DFT results

adsorbed W 2-mer on clean rutile-type TiO2(110), putative global minimum, unreacted with the surface / rev-vdW-DF2 (remark: the same calculation in r2SCAN+rVV10 missed its lab check; rests on an intact structure that is metastable against reacting with the surface; depends on the slab's thickness) / Eb = [n E_adatom/slab − E_cluster/slab − (n − 1) E_slab]/n 0.79 eV / detachment energy of one atom to an isolated adatom 1.59 eV / energy per atom relative to the bulk metal 3.44 eV / Eb = (E_slab + n E_atom − E_cluster/slab)/n 5.29 eV